compound & symmetry & system & functional & hole mobility from full matrix elements [cm²/(V s)] \\
\hline
ruthenium osmium silicide (RuOsSi$_4$) & Cmce & carriers: holes & full matrix elements in PBEsol, on HSE06's bands & 1300 \\
cadmium beryllium telluride (CdBe$_3$Te$_4$) & P$\bar{4}$m2 & carriers: holes & full matrix elements in PBEsol, on HSE06's bands & 270 \\
copper gold niobium telluride (Cu$_2$AuNbTe$_4$) & P$\bar{4}$2m & carriers: holes & full matrix elements in PBEsol, on HSE06's bands & 740 \\
MoSe$_2$Te$_2$W & P$\bar{6}$m2 & carriers: holes & full matrix elements in PBEsol, on HSE06's bands & 150 \\
SSeW & P$\bar{3}$m1 & carriers: holes & full matrix elements in PBEsol, on HSE06's bands & 360 \\
zinc beryllium selenide (ZnBe$_3$Se$_4$) & I$\bar{4}$2m & carriers: holes & full matrix elements in PBEsol, on HSE06's bands & 150 \\
MoSSe$_3$W & P3m1 & carriers: holes & full matrix elements in PBEsol, on HSE06's bands & 820 \\
NbCoSn intermetallic & F$\bar{4}$3m & carriers: holes & full matrix elements in PBEsol, on HSE06's bands & 72 \\
Ga4TeSe3 & P3m1 & carriers: holes & full matrix elements in PBEsol, on HSE06's bands & 140 \\
HgCd2BeTe4 & P-4m2 & carriers: holes & full matrix elements in PBEsol, on HSE06's bands & 320 \\
MoS$_2$Se$_2$W & P$\bar{6}$m2 & carriers: holes & full matrix elements in PBEsol, on HSE06's bands & 680 \\
c-Zr3N4 & I-43d & carriers: holes & full matrix elements in PBEsol, on HSE06's bands & 160 \\
rubidium gold sulfide (RbAuS) & Cmcm & carriers: holes & full matrix elements in PBEsol, on HSE06's bands & 7 \\
zirconium cobalt arsenide (ZrCoAs) & F$\bar{4}$3m & carriers: holes & full matrix elements in PBEsol, on HSE06's bands & 74 \\
TiOS & P213 & carriers: holes & full matrix elements in PBEsol, on HSE06's bands & 70 \\
zirconium sulfide (ZrS$_2$) & P$\bar{3}$m1 & - & full matrix elements in PBEsol, on HSE06's bands & 33 \\
chalcopyrite CuGaTe$_2$ & I$\bar{4}$2d & carriers: holes & full matrix elements in PBEsol, on HSE06's bands & 520 \\
HfSnO3 & R-3 & carriers: holes & full matrix elements in PBEsol, on HSE06's bands & 91 \\
rock salt SrTe & Fm$\bar{3}$m & carriers: holes & full matrix elements in PBEsol, on HSE06's bands & 44 \\
N$_2$O$_2$S$_4$ & P$\bar{1}$ & - & full matrix elements in PBEsol, on HSE06's bands & 1 \\
Bi$_2$Se$_2$Te & P$\bar{3}$m1 & carriers: holes & full matrix elements in PBEsol, on HSE06's bands & 17 \\
GeSi & P$\bar{6}$m2 & carriers: holes & full matrix elements in PBEsol, on HSE06's bands & 4200 \\
Ag2HgSiSe3S & Cm & - & full matrix elements in PBEsol, on HSE06's bands & 28 \\
GaAlN2 & Pmc21 & carriers: holes & full matrix elements in PBEsol, on HSE06's bands & 40 \\
zinc beryllium telluride (ZnBe$_3$Te$_4$) & I$\bar{4}$2m & carriers: holes & full matrix elements in PBEsol, on HSE06's bands & 280 \\
cinnabar-type HgSe & P3$_2$21 & - & full matrix elements in PBEsol, on HSE06's bands & 8 \\
indium gallium aluminum telluride (In$_2$GaAlTe$_4$) & P3m1 & carriers: holes & full matrix elements in PBEsol, on HSE06's bands & 160 \\
B1 CaPo & - & carriers: holes & full matrix elements in PBEsol, on HSE06's bands & 140 \\
cadmium beryllium selenide (CdBeSe$_2$) & I$\bar{4}$2d & carriers: holes & full matrix elements in PBEsol, on HSE06's bands & 61 \\